Calculated properties

When orthorhombic ordered Mg0.75Zn0.25Se0.5Te0.5 (Amm2, No. 38) is calculated with LDA (remark: doubtful), the hole effective mass (harmonic mean over directions) is 0.340 m₀. When monoclinic YLuH4S4Cl2 (Pm, No. 6) is calculated with DD-RSH-CAM, the calculated band gap is 4.34 eV. We ran MS2 on rock-salt scandium monoselenide ((110) in-plane biaxial strain of +1.5%) and found that its DOS near EF (about ±0.2 eV) is 0.593 states/eV per atom, its Fermi velocity averaged over the Fermi surface is 6.706 10⁵ m/s, its strain energy is 3.543 meV per atom and its average of the two in-plane principal stresses (tension taken as positive) is 2.131 GPa. When Cs2HgGeS4 (C2) is calculated with PBEsol (remark: without LO-TO splitting), the highest-frequency Γ mode without LO–TO splitting is 388 cm^-1. We ran LDA on orthorhombic LaCeIr2Ga6 (Amm2, No. 38) and found that its formation enthalpy is -0.63 eV per atom. We ran r2SCAN on tetragonal YNbGa (P4/nmm, No. 129) and found that its cell volume per atom is 21.9 Å^3/atom. We ran r2SCAN on rhombohedral BaVF6 (R-3m, No. 166) and found that its highest spin moment of any atom is 0.840 Bohr magnetons. We ran PBEsol on La2ScAlO6 (P-6m2) and found that its static dielectric constant is 21.2. When CaMgSe2 (P4/mmm) (-1% biaxial strain in the (100) plane) is calculated with PBEsol+D3, the strain energy is 1.814 meV per atom and the average of the two in-plane principal stresses (tension taken as positive) is -1.292 GPa. We ran SOGGA on trigonal Ni2Ga2Al (P-3m1, No. 164) ((0001) in-plane biaxial strain of -0.5%) and found that its DOS near EF (about ±0.2 eV) is 0.266 states/eV per atom, its strain energy is 0.803 meV per atom and its average of the two in-plane principal stresses (tension taken as positive) is -1.674 GPa. We ran HSE06 on rhombohedral ordered Zn0.25Hg0.75Te (R3m, No. 160) and found that its cell volume per atom is 33.7 Å^3/atom. When CaLa3 (P-6m2) is calculated with AM05, the formation enthalpy is 0.05 eV per atom. We ran PBEsol on monoclinic MgCu2GeTe3Se (Cm, No. 8) and found that its bulk modulus K is 54 GPa. We ran r2SCAN on rhombohedral Hf3ON (R3m, No. 160) (with the lattice vectors of Hf3CN) and found that its average nearest-neighbor distance is 2.286 Å and its average O-site bond length (6 nearest neighbors) is 2.334 Å. We ran TPSSh on GaVO4 (P2/c) and found that its calculated band gap is 2.39 eV. We ran LDA on cubic RhPt (Pm-3m, No. 221) (remark: without LO-TO splitting) and found that its highest-frequency Γ mode without LO–TO splitting is 179 cm^-1.